Computed values

crystal & symmetry & theory & result \\
\hline
Sc$_{3}$Pd$_{2}$Ga & P4/mmm & DFT-r2SCAN & maximum ρλ over the transport axes 15.6 ×10⁻¹⁶ Ω m² \\
Sc$_{4}$Zr$_{5}$ & I4/mmm & DFT-r2SCAN & maximum ρλ over the transport axes 16.6 ×10⁻¹⁶ Ω m² \\
Ti$_{4}$CoRh & P4/mmm & DFT-r2SCAN & maximum ρλ over the transport axes 42.1 ×10⁻¹⁶ Ω m² \\
Ca$_{2}$Pd$_{2}$P & C2/c & DFT-r2SCAN & maximum ρλ over the transport axes 88.5 ×10⁻¹⁶ Ω m² \\
Hf2Rh3In & P4/mmm & DFT-r2SCAN & maximum ρλ over the transport axes 67.5 ×10⁻¹⁶ Ω m² \\
Fe$_{2}$Pd$_{8}$In & C2/m & DFT-r2SCAN & maximum ρλ over the transport axes 16.0 ×10⁻¹⁶ Ω m²; spin polarization P of the electric current 60 % \\
ZrNbP & Pnma & DFT-r2SCAN & maximum ρλ over the transport axes 23.3 ×10⁻¹⁶ Ω m² \\
CaLa2Pt & Cmcm & DFT-r2SCAN & maximum ρλ over the transport axes 32.1 ×10⁻¹⁶ Ω m² \\